Relaxed structures from a DFT study of a Ga vacancy near the interface of pseudomorphic Al0.5Ga0.5N on GaN(0001)

They can include metastable forms and reference structures, such as a clean host or a free molecule. Learned potentials proposed many of the starting structures, and made any amorphous part.

A periodic cell (Al40Ga119N160, charge +4, net moment 1 μB), relaxed in r2SCAN:
319
Lattice="12.7344 0 0 0 11.0283 0 0 0 25.6158" pbc="T T T"
N 3.169 1.825 0.685
N 6.354 1.827 0.702
N 9.531 1.826 0.687
N 12.718 1.829 0.738
N 1.574 4.583 0.692
N 4.769 4.579 0.714
N 7.932 4.575 0.664
N 11.125 4.585 0.734
N 3.172 7.34 0.739
N 6.352 7.339 0.691
N 9.534 7.339 0.732
N 12.717 7.34 0.688
N 1.578 10.099 0.739
N 4.76 10.1 0.686
N 7.946 10.1 0.737
N 11.123 10.098 0.688
Ga 1.582 0.911 1.376
Ga 4.755 0.905 1.36
Ga 7.947 0.914 1.373
Ga 11.122 0.903 1.366
Ga 3.164 3.663 1.359
Ga 6.357 3.664 1.37
Ga 9.525 3.665 1.359
Ga 12.724 3.67 1.378
Ga 1.569 6.42 1.366
Ga 4.767 6.421 1.373
Ga 7.937 6.412 1.359
Ga 11.134 6.427 1.375
Ga 3.174 9.183 1.376
Ga 6.344 9.174 1.367
Ga 9.545 9.18 1.378
Ga 12.713 9.175 1.363
N 1.585 0.915 3.315
N 4.766 0.913 3.303
N 7.947 0.915 3.31
N 11.127 0.912 3.308
N 3.174 3.669 3.303
N 6.358 3.667 3.308
N 9.535 3.669 3.303
N 12.725 3.671 3.316
N 1.58 6.426 3.309
N 4.768 6.423 3.312
N 7.946 6.42 3.304
N 11.133 6.427 3.314
N 3.177 9.184 3.315
N 6.354 9.181 3.309
N 9.54 9.183 3.315
N 12.721 9.183 3.307
Ga 12.723 1.831 3.95
Ga 11.13 4.588 3.95
Ga 1.581 10.102 3.949
Ga 3.176 1.833 3.953
Ga 6.356 1.831 3.954
Ga 9.54 1.833 3.954
Ga 1.584 4.589 3.953
Ga 4.765 4.586 3.952
Ga 7.948 4.587 3.955
Ga 3.174 7.344 3.95
Ga 6.358 7.343 3.954
Ga 9.538 7.343 3.95
Ga 12.725 7.347 3.953
Ga 4.766 10.105 3.954
Ga 7.947 10.103 3.951
Ga 11.133 10.103 3.954
N 3.18 1.837 5.906
N 6.361 1.838 5.907
N 9.543 1.837 5.906
N 12.729 1.835 5.9
N 1.589 4.592 5.904
N 4.771 4.591 5.906
N 7.95 4.591 5.907
N 11.134 4.591 5.902
N 3.18 7.349 5.903
N 6.361 7.348 5.906
N 9.542 7.348 5.902
N 12.729 7.35 5.902
N 1.586 10.107 5.9
N 4.77 10.11 5.905
N 7.952 10.109 5.902
N 11.137 10.107 5.902
Ga 1.586 0.916 6.531
Ga 4.771 0.918 6.538
Ga 7.952 0.918 6.538
Ga 11.138 0.917 6.53
Ga 3.18 3.675 6.538
Ga 6.361 3.674 6.542
Ga 9.544 3.675 6.537
Ga 12.729 3.673 6.53
Ga 1.587 6.432 6.531
Ga 4.769 6.429 6.538
Ga 7.953 6.429 6.537
Ga 11.137 6.431 6.53
Ga 3.177 9.188 6.531
Ga 6.362 9.188 6.531
Ga 9.545 9.188 6.53
Ga 12.73 9.188 6.532
N 1.591 0.92 8.491
N 4.778 0.923 8.502
N 7.953 0.923 8.504
N 11.143 0.922 8.488
N -0.001 3.678 8.49
N 3.186 3.68 8.502
N 6.364 3.678 8.511
N 9.545 3.681 8.5
N 1.591 6.436 8.489
N 4.773 6.431 8.505
N 7.957 6.431 8.501
N 11.142 6.436 8.489
N 0.001 9.193 8.489
N 3.182 9.193 8.492
N 6.365 9.192 8.49
N 9.549 9.193 8.491
Ga 0 1.84 9.111
Ga 3.18 1.839 9.111
Ga 6.365 1.842 9.128
Ga 9.555 1.84 9.107
Ga 1.589 4.601 9.109
Ga 4.774 4.596 9.129
Ga 7.957 4.597 9.125
Ga 11.144 4.6 9.108
Ga 0.001 7.357 9.109
Ga 3.178 7.357 9.114
Ga 6.367 7.358 9.111
Ga 9.553 7.355 9.109
Ga 1.59 10.111 9.116
Ga 4.774 10.109 9.11
Ga 7.957 10.107 9.111
Ga 11.145 10.112 9.107
N 0.006 1.843 11.08
N 3.186 1.843 11.078
N 9.563 1.843 11.073
N 6.368 1.85 11.125
N 1.596 4.606 11.075
N 4.781 4.598 11.127
N 7.956 4.6 11.118
N 11.148 4.603 11.075
N 0.007 7.361 11.074
N 3.181 7.363 11.084
N 6.371 7.367 11.079
N 9.556 7.357 11.077
N 1.595 10.115 11.086
N 4.779 10.115 11.077
N 7.959 10.109 11.082
N 11.151 10.116 11.071
Ga 1.594 0.924 11.696
Ga 4.762 0.915 11.692
Ga 7.982 0.916 11.675
Ga 11.154 0.92 11.694
Ga 0.005 3.683 11.685
Ga 3.167 3.674 11.692
Ga 6.372 3.685 11.714
Ga 9.57 3.677 11.686
Ga 1.591 6.442 11.701
Ga 11.152 6.442 11.686
Ga 4.776 6.46 11.683
Ga 7.963 6.458 11.692
Ga 0.004 9.195 11.7
Ga 3.186 9.201 11.698
Ga 6.365 9.202 11.704
Ga 9.563 9.197 11.683
N 8.021 0.93 13.648
N 1.637 0.949 13.669
N 4.737 0.9 13.683
N 11.13 0.909 13.674
N 0.04 3.701 13.653
N 3.137 3.658 13.684
N 9.549 3.666 13.666
N 1.57 6.428 13.685
N 4.806 6.488 13.657
N 7.94 6.452 13.675
N 11.186 6.462 13.654
N 3.224 9.228 13.674
N 6.335 9.191 13.694
N 9.6 9.219 13.651
N 12.715 9.183 13.681
N 6.404 3.705 13.86
Ga 6.381 1.745 14.186
Ga 0.012 1.848 14.25
Al 9.582 1.847 14.224
Al 1.581 4.612 14.242
Ga 11.17 4.612 14.245
Ga 4.69 4.66 14.194
Al 8.05 4.655 14.193
Al 0.01 7.368 14.243
Al 6.376 7.375 14.245
Ga 9.578 7.375 14.248
Ga 7.98 10.097 14.243
Al 11.16 10.121 14.24
Al 3.188 1.841 14.257
Ga 3.175 7.383 14.261
Ga 1.594 10.121 14.26
Al 4.777 10.12 14.269
N 9.544 1.837 16.131
Al 6.38 3.694 16.062
N 7.976 4.614 16.133
N 11.123 10.104 16.149
N 3.187 1.831 16.191
N 0.05 1.867 16.226
N 6.428 1.854 16.221
N 1.567 4.595 16.152
N 4.794 4.634 16.225
N 11.186 4.625 16.221
N 12.711 7.348 16.151
N 3.226 7.397 16.241
N 6.341 7.351 16.16
N 9.594 7.383 16.225
N 1.632 10.14 16.234
N 4.761 10.149 16.208
N 8 10.129 16.216
Al 7.997 0.928 16.719
Ga 9.573 3.676 16.745
Al 1.605 0.925 16.775
Ga 11.159 0.922 16.767
Ga 4.82 0.978 16.807
Al 0.012 3.686 16.762
Ga 3.168 3.689 16.76
Al 11.161 6.447 16.766
Ga 1.589 6.452 16.775
Al 4.785 6.458 16.761
Ga 7.966 6.46 16.754
Ga 0.003 9.198 16.781
Al 3.195 9.224 16.788
Ga 6.374 9.207 16.784
Al 9.573 9.206 16.763
N 8.212 0.816 18.599
N 1.637 0.942 18.679
N 11.134 0.906 18.744
N 0.034 3.692 18.669
N 3.106 3.671 18.745
N 9.546 3.654 18.727
N 7.931 6.433 18.735
N 4.811 6.468 18.674
N 11.183 6.456 18.676
N 9.598 9.215 18.673
N 3.238 9.264 18.695
N 1.562 6.435 18.751
N 6.335 9.175 18.767
N 12.708 9.181 18.753
N 4.851 1.02 18.951
Ga 0.009 1.845 19.32
Al 9.606 1.852 19.323
Al 1.523 4.624 19.324
Ga 11.206 4.615 19.32
Ga 3.149 7.42 19.33
Al 6.366 7.352 19.335
Ga 9.603 7.395 19.316
Al 12.729 7.368 19.324
Ga 1.586 10.123 19.339
Ga 7.971 10.069 19.324
Al 11.151 10.115 19.319
Al 3.075 1.888 19.373
Ga 4.452 4.785 19.418
Al 8.29 4.777 19.411
Al 4.793 10.069 19.392
N 5.724 1.954 19.551
N 5.908 1.933 20.814
N 3.059 1.822 21.232
N 9.51 1.815 21.202
N 7.898 4.547 21.172
N 1.526 4.573 21.21
N 6.316 7.321 21.217
N 12.679 7.322 21.213
N 11.088 10.077 21.213
N 0.007 1.856 21.279
N 4.75 4.64 21.27
N 11.148 4.598 21.276
N 9.567 7.335 21.272
N 3.189 7.362 21.281
N 4.714 10.033 21.25
N 1.602 10.121 21.294
N 7.984 10.076 21.277
Al 6.319 3.746 21.787
Ga 4.584 0.813 21.887
Al 1.533 0.9 21.895
Ga 11.17 0.887 21.881
Ga 9.549 3.649 21.9
Ga 3.099 3.661 21.913
Al 12.716 3.671 21.881
Ga 1.553 6.424 21.882
Ga 7.927 6.448 21.893
Al 11.142 6.419 21.876
Al 4.752 6.475 21.898
Al 9.576 9.135 21.876
Al 3.139 9.162 21.897
Ga 6.341 9.159 21.907
Ga 12.71 9.166 21.88
Al 8.241 0.73 21.95
N 7.975 0.924 23.738
N 6.38 3.652 23.655
N 1.602 0.926 23.768
N 4.72 0.885 23.792
N 11.084 0.887 23.817
N 3.126 3.646 23.828
N 9.496 3.642 23.817
N 0.015 3.686 23.759
N 1.539 6.402 23.822
N 4.794 6.439 23.762
N 7.902 6.388 23.814
N 11.16 6.44 23.755
N 3.197 9.195 23.77
N 6.317 9.15 23.833
N 9.567 9.193 23.753
N 12.679 9.158 23.822
Al 3.147 1.825 24.426
Ga 6.342 1.826 24.391
Al 9.545 1.834 24.435
Ga 12.721 1.835 24.426
Al 1.56 4.589 24.429
Ga 4.76 4.581 24.401
Al 7.93 4.568 24.399
Ga 11.137 4.594 24.421
Ga 3.163 7.34 24.427
Al 6.344 7.328 24.432
Ga 9.545 7.332 24.421
Al 12.713 7.34 24.421
Ga 1.573 10.097 24.425
Al 4.75 10.081 24.427
Ga 7.946 10.067 24.437
Al 11.124 10.09 24.423

A periodic cell (Al40Ga119N160, charge +4, net moment 1 μB), relaxed in r2SCAN:
319
Lattice="12.7344 0 0 0 11.0283 0 0 0 25.6158" pbc="T T T"
N 3.184 1.819 0.674
N 6.365 1.825 0.708
N 9.538 1.819 0.67
N 12.732 1.825 0.731
N 1.588 4.579 0.687
N 4.782 4.574 0.71
N 7.942 4.572 0.662
N 11.137 4.58 0.732
N 3.184 7.336 0.734
N 6.362 7.335 0.69
N 9.545 7.336 0.734
N 12.729 7.336 0.686
N 1.591 10.096 0.732
N 4.771 10.098 0.679
N 7.956 10.1 0.723
N 11.136 10.094 0.686
Ga 9.536 3.656 1.349
Ga 1.594 0.908 1.367
Ga 4.767 0.902 1.357
Ga 7.959 0.909 1.368
Ga 11.13 0.902 1.354
Ga 0.001 3.665 1.372
Ga 3.177 3.656 1.352
Ga 6.369 3.661 1.369
Ga 1.581 6.416 1.361
Ga 4.778 6.417 1.368
Ga 7.948 6.409 1.356
Ga 11.145 6.423 1.373
Ga 3.186 9.18 1.369
Ga 6.358 9.174 1.357
Ga 9.552 9.18 1.369
Ga 12.724 9.173 1.358
N 1.591 0.912 3.31
N 4.771 0.91 3.302
N 7.954 0.912 3.309
N 11.133 0.91 3.302
N 3.18 3.666 3.3
N 6.364 3.666 3.309
N 9.541 3.665 3.298
N 12.731 3.669 3.313
N 1.586 6.423 3.307
N 4.773 6.42 3.311
N 7.952 6.418 3.303
N 11.139 6.425 3.314
N 3.183 9.182 3.312
N 6.361 9.179 3.304
N 9.546 9.182 3.311
N 12.728 9.181 3.305
Ga 12.729 1.829 3.944
Ga 1.589 4.586 3.949
Ga 4.771 4.584 3.95
Ga 11.135 4.585 3.945
Ga 3.18 7.342 3.946
Ga 6.364 7.341 3.949
Ga 9.544 7.342 3.946
Ga 1.587 10.1 3.944
Ga 4.772 10.102 3.95
Ga 7.954 10.101 3.947
Ga 11.138 10.102 3.947
Ga 3.181 1.831 3.95
Ga 6.362 1.829 3.951
Ga 9.546 1.831 3.95
Ga 7.955 4.585 3.952
Ga 12.731 7.345 3.95
N 3.181 1.835 5.906
N 6.362 1.836 5.907
N 9.544 1.836 5.906
N 12.729 1.833 5.898
N 1.589 4.59 5.904
N 4.772 4.59 5.906
N 7.953 4.59 5.907
N 11.135 4.59 5.901
N 3.181 7.348 5.902
N 6.363 7.347 5.905
N 9.543 7.348 5.902
N 12.73 7.349 5.902
N 1.587 10.105 5.899
N 4.771 10.108 5.904
N 7.954 10.108 5.902
N 11.138 10.106 5.9
Ga 1.585 0.915 6.529
Ga 4.772 0.917 6.536
Ga 7.953 0.917 6.536
Ga 11.139 0.915 6.529
Ga 3.18 3.674 6.535
Ga 6.362 3.673 6.54
Ga 9.545 3.674 6.536
Ga 12.729 3.671 6.529
Ga 1.587 6.43 6.529
Ga 4.77 6.429 6.535
Ga 7.955 6.429 6.536
Ga 11.138 6.43 6.529
Ga 3.177 9.188 6.529
Ga 6.363 9.188 6.528
Ga 9.547 9.188 6.529
Ga 12.729 9.188 6.53
N 1.585 0.921 8.493
N 4.774 0.923 8.504
N 7.95 0.923 8.506
N 11.138 0.921 8.491
N 3.181 3.68 8.502
N 6.362 3.679 8.514
N 9.543 3.68 8.502
N 12.728 3.676 8.494
N 1.585 6.436 8.49
N 4.769 6.432 8.505
N 7.955 6.431 8.503
N 11.138 6.435 8.493
N 3.177 9.194 8.492
N 6.362 9.192 8.49
N 9.546 9.194 8.493
N 12.729 9.194 8.493
Ga 3.174 1.839 9.108
Ga 6.361 1.842 9.127
Ga 9.552 1.839 9.11
Ga 12.728 1.839 9.116
Ga 1.583 4.6 9.109
Ga 4.769 4.596 9.126
Ga 7.955 4.597 9.126
Ga 11.139 4.599 9.113
Ga 3.172 7.357 9.11
Ga 6.364 7.359 9.109
Ga 9.55 7.357 9.111
Ga 12.73 7.357 9.111
Ga 1.584 10.112 9.116
Ga 4.771 10.108 9.108
Ga 7.954 10.107 9.111
Ga 11.139 10.114 9.114
N 3.174 1.843 11.079
N 9.554 1.844 11.079
N 12.726 1.843 11.091
N 6.36 1.851 11.13
N 1.585 4.606 11.079
N 4.771 4.599 11.127
N 7.953 4.601 11.124
N 11.137 4.603 11.086
N 3.17 7.363 11.082
N 6.365 7.369 11.08
N 9.55 7.363 11.083
N 12.731 7.362 11.079
N 1.583 10.117 11.089
N 4.772 10.113 11.079
N 7.952 10.112 11.085
N 11.14 10.121 11.085
Ga 1.582 0.925 11.701
Ga 4.75 0.914 11.687
Ga 7.974 0.917 11.68
Ga 11.139 0.924 11.714
Ga 3.156 3.672 11.69
Ga 6.363 3.69 11.709
Ga 9.562 3.672 11.7
Ga 12.729 3.682 11.693
Ga 1.581 6.442 11.701
Ga 11.143 6.444 11.692
Ga 4.767 6.464 11.676
Ga 7.958 6.461 11.691
Ga 3.175 9.202 11.695
Ga 6.361 9.204 11.706
Ga 9.551 9.202 11.695
Ga 12.727 9.197 11.706
N 4.795 6.497 13.649
N 4.722 0.897 13.678
N 8.004 0.934 13.656
N 11.102 0.917 13.706
N 1.619 0.951 13.678
N 0.025 3.699 13.665
N 3.123 3.655 13.684
N 9.537 3.655 13.69
N 1.557 6.427 13.688
N 7.935 6.456 13.674
N 11.172 6.463 13.664
N 3.208 9.229 13.671
N 6.333 9.196 13.701
N 9.579 9.231 13.672
N 12.699 9.187 13.689
N 6.391 3.717 13.858
Ga 6.362 1.754 14.168
Al 1.568 4.61 14.246
Ga 4.669 4.67 14.18
Al 8.043 4.662 14.191
Al 6.368 7.376 14.239
Al 12.732 7.369 14.249
Al 3.176 1.838 14.259
Al 9.546 1.84 14.273
Ga 12.729 1.847 14.269
Ga 11.157 4.611 14.256
Ga 3.161 7.384 14.258
Ga 9.566 7.383 14.256
Ga 1.581 10.123 14.265
Al 4.764 10.114 14.258
Ga 7.963 10.115 14.271
Al 11.145 10.125 14.256
Al 6.358 3.716 16.019
N 7.961 4.621 16.131
N 3.187 1.821 16.202
N 9.465 1.818 16.22
N 6.385 1.881 16.186
N 1.557 4.587 16.157
N 4.775 4.645 16.208
N 11.169 4.623 16.234
N 6.334 7.345 16.151
N 12.701 7.349 16.158
N 3.213 7.395 16.236
N 9.579 7.4 16.235
N 1.62 10.142 16.24
N 4.752 10.129 16.191
N 11.106 10.109 16.164
N 0.028 1.858 16.251
N 7.97 10.17 16.276
Al 1.601 0.926 16.797
Ga 4.827 0.949 16.779
Ga 11.125 0.922 16.797
Al 7.876 0.957 16.796
Al 0 3.683 16.772
Ga 3.168 3.686 16.757
Ga 9.548 3.686 16.762
Ga 1.58 6.448 16.777
Al 4.774 6.46 16.754
Ga 7.958 6.463 16.757
Al 11.148 6.454 16.774
Al 3.182 9.22 16.782
Ga 6.358 9.187 16.785
Al 9.553 9.225 16.778
Ga 12.725 9.202 16.789
N 1.691 0.956 18.7
N 0.035 3.687 18.674
N 3.144 3.656 18.737
N 9.524 3.658 18.736
N 7.94 6.441 18.733
N 4.811 6.468 18.665
N 11.176 6.465 18.681
N 3.24 9.259 18.686
N 9.569 9.259 18.683
N 11.046 0.922 18.766
N 7.619 1.004 18.85
N 1.564 6.425 18.752
N 6.338 9.122 18.755
N 12.7 9.196 18.759
N 5.089 0.952 18.908
Ga 0.006 1.841 19.332
Al 1.538 4.605 19.325
Ga 11.211 4.616 19.328
Al 6.369 7.325 19.341
Ga 3.15 7.417 19.331
Ga 9.604 7.419 19.329
Al 12.732 7.372 19.329
Ga 1.596 10.129 19.343
Al 11.138 10.129 19.339
Al 3.215 1.872 19.374
Al 9.512 1.879 19.374
Ga 4.452 4.801 19.421
Al 8.311 4.808 19.435
Al 4.819 10.029 19.366
Ga 7.929 10.022 19.368
N 6.368 1.416 19.481
N 6.395 1.689 20.906
N 3.152 1.803 21.224
N 9.51 1.803 21.222
N 1.557 4.558 21.206
N 7.923 4.553 21.183
N 6.331 7.305 21.217
N 12.697 7.319 21.213
N 4.74 10.037 21.225
N 11.104 10.075 21.22
N 0.03 1.842 21.279
N 4.801 4.594 21.251
N 11.167 4.598 21.276
N 3.216 7.349 21.277
N 9.579 7.348 21.277
N 1.625 10.112 21.29
N 7.991 10.073 21.288
Ga 4.711 0.837 21.85
Al 8.013 0.846 21.831
Al 6.37 3.682 21.773
Al 1.58 0.897 21.879
Ga 11.149 0.888 21.882
Ga 3.135 3.64 21.906
Ga 9.572 3.638 21.905
Al 0.003 3.661 21.879
Ga 1.571 6.416 21.881
Ga 7.946 6.448 21.905
Al 11.155 6.424 21.879
Al 4.781 6.45 21.898
Ga 6.356 9.149 21.906
Al 3.168 9.164 21.889
Al 9.575 9.166 21.889
Ga 12.724 9.169 21.881
N 6.4 3.64 23.648
N 7.972 0.925 23.698
N 1.626 0.924 23.755
N 4.752 0.882 23.773
N 11.101 0.883 23.816
N 3.146 3.639 23.82
N 9.513 3.638 23.817
N 0.033 3.682 23.755
N 1.555 6.397 23.818
N 4.811 6.426 23.759
N 7.918 6.386 23.82
N 11.174 6.437 23.756
N 6.33 9.143 23.828
N 3.217 9.19 23.761
N 9.582 9.191 23.761
N 12.697 9.155 23.821
Ga 0.002 1.827 24.415
Al 3.175 1.815 24.411
Ga 6.37 1.814 24.398
Al 9.54 1.813 24.405
Al 1.579 4.582 24.423
Ga 4.783 4.568 24.395
Al 7.947 4.561 24.395
Ga 11.151 4.588 24.419
Ga 3.181 7.335 24.421
Al 6.359 7.325 24.432
Ga 9.56 7.335 24.422
Al 12.728 7.337 24.419
Ga 1.591 10.095 24.415
Al 4.769 10.081 24.415
Ga 7.961 10.091 24.409
Al 11.138 10.09 24.42

A periodic cell (Al40Ga119N160, charge +3), relaxed in r2SCAN:
319
Lattice="12.7344 0 0 0 11.0283 0 0 0 25.6158" pbc="T T T"
N 3.174 1.848 0.683
N 9.53 1.849 0.664
N 6.358 1.854 0.694
N 12.725 1.853 0.734
N 1.581 4.607 0.689
N 4.772 4.609 0.723
N 7.945 4.61 0.678
N 11.134 4.612 0.736
N 3.177 7.367 0.733
N 6.358 7.371 0.689
N 9.543 7.373 0.735
N 12.723 7.366 0.686
N 1.584 10.124 0.729
N 4.764 10.126 0.68
N 7.95 10.137 0.709
N 11.13 10.123 0.685
Ga 1.586 0.933 1.37
Ga 4.763 0.931 1.352
Ga 7.951 0.941 1.362
Ga 11.122 0.93 1.351
Ga 3.17 3.688 1.355
Ga 6.364 3.692 1.362
Ga 9.534 3.686 1.35
Ga 12.731 3.694 1.372
Ga 1.576 6.444 1.357
Ga 7.945 6.446 1.357
Ga 4.773 6.451 1.367
Ga 11.14 6.454 1.372
Ga 3.178 9.207 1.369
Ga 6.356 9.206 1.354
Ga 9.545 9.214 1.365
Ga 12.719 9.2 1.357
N 1.585 0.929 3.311
N 4.769 0.928 3.298
N 7.95 0.93 3.304
N 11.129 0.928 3.3
N 3.176 3.683 3.301
N 6.362 3.682 3.304
N 9.539 3.681 3.298
N 12.727 3.685 3.314
N 1.582 6.441 3.304
N 4.771 6.441 3.309
N 7.949 6.439 3.304
N 11.135 6.443 3.314
N 3.179 9.201 3.311
N 6.359 9.2 3.3
N 9.54 9.203 3.309
N 12.723 9.199 3.304
Ga 3.178 1.846 3.948
Ga 6.359 1.846 3.949
Ga 9.542 1.847 3.95
Ga 12.723 1.845 3.946
Ga 1.585 4.604 3.948
Ga 4.769 4.601 3.945
Ga 7.952 4.601 3.949
Ga 11.132 4.602 3.946
Ga 3.176 7.359 3.945
Ga 6.361 7.362 3.948
Ga 9.541 7.362 3.946
Ga 12.727 7.361 3.95
Ga 1.583 10.116 3.945
Ga 4.77 10.119 3.95
Ga 7.95 10.12 3.948
Ga 11.133 10.119 3.949
N 3.179 1.839 5.899
N 6.362 1.839 5.902
N 9.542 1.839 5.903
N 12.725 1.838 5.899
N 1.586 4.596 5.898
N 4.771 4.595 5.897
N 7.953 4.595 5.902
N 11.133 4.596 5.9
N 3.178 7.353 5.896
N 6.362 7.356 5.9
N 9.543 7.356 5.9
N 12.728 7.354 5.9
N 1.585 10.11 5.897
N 4.771 10.112 5.902
N 7.952 10.114 5.902
N 11.134 10.113 5.903
Ga 1.585 0.919 6.529
Ga 4.77 0.921 6.536
Ga 7.952 0.92 6.54
Ga 11.134 0.922 6.536
Ga 3.178 3.678 6.529
Ga 6.36 3.675 6.537
Ga 9.544 3.676 6.537
Ga 12.728 3.678 6.53
Ga 1.586 6.434 6.531
Ga 4.769 6.434 6.53
Ga 7.953 6.434 6.53
Ga 11.136 6.434 6.531
Ga 3.176 9.19 6.529
Ga 6.362 9.192 6.537
Ga 9.542 9.192 6.537
Ga 12.728 9.191 6.53
N 1.586 0.914 8.487
N 4.774 0.916 8.497
N 7.953 0.914 8.507
N 11.133 0.917 8.498
N 3.179 3.672 8.485
N 6.362 3.666 8.5
N 9.546 3.667 8.499
N 12.73 3.672 8.49
N 1.588 6.428 8.487
N 4.771 6.427 8.489
N 7.953 6.426 8.488
N 11.137 6.428 8.491
N 3.178 9.183 8.488
N 6.366 9.185 8.499
N 9.541 9.187 8.502
N 12.729 9.185 8.486
Ga 3.177 1.836 9.111
Ga 6.363 1.83 9.131
Ga 9.544 1.832 9.131
Ga 12.731 1.834 9.113
Ga 1.59 4.591 9.114
Ga 4.766 4.589 9.115
Ga 7.955 4.591 9.115
Ga 11.14 4.59 9.116
Ga 3.178 7.344 9.116
Ga 6.362 7.342 9.114
Ga 9.544 7.342 9.115
Ga 12.732 7.347 9.112
Ga 1.586 10.103 9.113
Ga 4.768 10.102 9.111
Ga 7.952 10.106 9.131
Ga 11.142 10.103 9.112
N 3.179 1.832 11.072
N 6.367 1.821 11.118
N 9.54 1.826 11.119
N 12.731 1.828 11.078
N 1.594 4.585 11.077
N 4.768 4.581 11.08
N 7.957 4.587 11.079
N 11.14 4.583 11.082
N 0.001 7.342 11.074
N 3.18 7.336 11.082
N 6.364 7.333 11.079
N 9.544 7.334 11.082
N 1.587 10.097 11.077
N 4.768 10.095 11.072
N 7.952 10.103 11.12
N 11.145 10.098 11.075
Ga 1.591 0.907 11.693
Ga 4.752 0.898 11.694
Ga 7.954 0.909 11.731
Ga 11.152 0.902 11.698
Ga 0.004 3.667 11.695
Ga 3.18 3.664 11.713
Ga 6.362 3.679 11.692
Ga 9.547 3.681 11.705
Ga 1.588 6.419 11.708
Ga 4.768 6.415 11.703
Ga 7.953 6.419 11.713
Ga 11.147 6.424 11.693
Ga 0.001 9.176 11.704
Ga 3.175 9.173 11.695
Ga 6.345 9.165 11.694
Ga 9.563 9.17 11.683
N 1.621 0.918 13.653
N 4.717 0.873 13.666
N 11.128 0.884 13.677
N 3.16 3.642 13.693
N 0.037 3.68 13.66
N 6.394 3.693 13.659
N 9.523 3.666 13.689
N 1.561 6.398 13.684
N 4.799 6.42 13.672
N 7.926 6.392 13.699
N 11.181 6.44 13.658
N 6.315 9.133 13.673
N 3.208 9.184 13.656
N 9.598 9.176 13.651
N 12.705 9.158 13.681
N 7.984 0.917 13.84
Ga 6.265 1.863 14.219
Al 9.621 1.865 14.209
Al 0.009 7.342 14.249
Ga 7.953 9.989 14.196
Al 11.154 10.092 14.245
Ga 0.019 1.827 14.259
Al 3.168 1.82 14.26
Al 1.599 4.582 14.255
Ga 4.773 4.576 14.293
Al 7.952 4.577 14.272
Ga 11.163 4.594 14.257
Ga 3.18 7.333 14.269
Al 6.354 7.314 14.255
Ga 9.56 7.319 14.259
Ga 1.594 10.093 14.263
Al 4.758 10.085 14.252
Al 7.947 0.892 16.096
N 3.148 1.801 16.15
N 9.544 1.825 16.147
N 4.739 10.058 16.144
N 0.03 1.843 16.229
N 6.369 1.819 16.217
N 7.912 4.536 16.203
N 1.571 4.56 16.16
N 11.181 4.606 16.231
N 3.223 7.333 16.238
N 6.33 7.301 16.162
N 12.708 7.324 16.153
N 9.578 7.352 16.234
N 1.624 10.107 16.231
N 7.98 10.078 16.216
N 11.106 10.079 16.154
N 4.845 4.553 16.294
Al 1.603 0.903 16.783
Ga 11.15 0.898 16.764
Ga 3.177 3.636 16.797
Al 6.393 3.579 16.834
Al 0.016 3.667 16.777
Ga 9.561 3.678 16.771
Ga 1.587 6.41 16.791
Al 4.78 6.391 16.796
Ga 7.947 6.415 16.779
Al 11.159 6.434 16.771
Ga 0.001 9.174 16.786
Al 3.186 9.163 16.789
Ga 6.33 9.158 16.759
Al 9.559 9.179 16.758
Ga 4.747 0.873 16.865
N 4.619 0.812 18.735
N 1.597 0.928 18.684
N 11.097 0.904 18.737
N 0.039 3.694 18.683
N 4.812 6.383 18.7
N 11.188 6.478 18.676
N 6.298 9.123 18.738
N 3.202 9.151 18.689
N 9.577 9.223 18.671
N 3.15 3.634 18.769
N 9.556 3.71 18.75
N 1.549 6.397 18.758
N 7.922 6.416 18.756
N 12.688 9.18 18.754
N 6.474 3.529 18.888
Ga 0.052 1.85 19.322
Al 3.193 1.794 19.293
Al 1.593 4.586 19.329
Ga 11.221 4.661 19.331
Ga 3.175 7.325 19.324
Al 6.325 7.293 19.332
Ga 9.584 7.331 19.326
Al 0.012 7.367 19.325
Ga 1.605 10.104 19.312
Al 4.729 10.121 19.293
Al 11.145 10.116 19.329
Al 9.853 2.045 19.424
Ga 4.727 4.561 19.384
Al 8.045 4.654 19.374
Ga 7.926 9.761 19.396
N 6.846 2.317 19.554
N 6.707 2.233 20.824
N 3.109 1.843 21.21
N 9.56 1.861 21.209
N 1.551 4.58 21.221
N 7.972 4.672 21.238
N 12.697 7.349 21.216
N 6.324 7.358 21.221
N 4.718 10.067 21.207
N 11.105 10.116 21.213
N 7.972 10.166 21.241
N 0.013 1.881 21.281
N 11.182 4.646 21.286
N 4.772 4.657 21.314
N 3.196 7.368 21.287
N 9.589 7.419 21.278
N 1.614 10.143 21.284
Al 8.03 0.951 21.778
Ga 4.461 0.76 21.921
Al 1.543 0.93 21.868
Ga 11.168 0.914 21.898
Al 0.004 3.701 21.88
Ga 3.15 3.692 21.893
Ga 9.563 3.744 21.909
Al 6.378 3.881 21.858
Ga 1.568 6.43 21.875
Al 4.754 6.478 21.887
Ga 7.965 6.511 21.895
Al 11.155 6.47 21.878
Al 3.139 9.162 21.867
Ga 6.319 9.194 21.892
Al 9.584 9.222 21.88
Ga 12.725 9.193 21.87
N 7.964 0.982 23.655
N 6.402 3.716 23.714
N 4.732 0.918 23.787
N 11.095 0.918 23.824
N 1.615 0.958 23.753
N 0.026 3.715 23.762
N 3.139 3.675 23.829
N 9.514 3.682 23.827
N 1.547 6.43 23.823
N 7.92 6.444 23.829
N 4.807 6.478 23.766
N 11.166 6.479 23.76
N 3.21 9.228 23.751
N 6.327 9.194 23.817
N 9.571 9.244 23.75
N 12.688 9.19 23.818
Al 3.149 1.868 24.424
Ga 6.367 1.873 24.377
Al 9.534 1.86 24.395
Ga 12.729 1.865 24.418
Al 1.575 4.615 24.421
Ga 4.766 4.621 24.406
Al 7.954 4.621 24.413
Ga 11.151 4.626 24.42
Ga 3.174 7.369 24.414
Al 6.357 7.368 24.425
Ga 9.552 7.382 24.419
Al 12.723 7.37 24.416
Ga 1.583 10.128 24.409
Al 4.76 10.104 24.423
Ga 7.952 10.146 24.39
Al 11.133 10.126 24.419
